Br3 Cs1 I3 K1 S1 (space group R3m) was studied in PBE+D3(BJ) (remark: doubtful: it includes the strain energy of another functional's geometry), where its enthalpy of mixing ΔH_mix from the R3m end members K2SBr3I3 and Cs2SBr3I3 equals 3.684 meV atom⁻¹.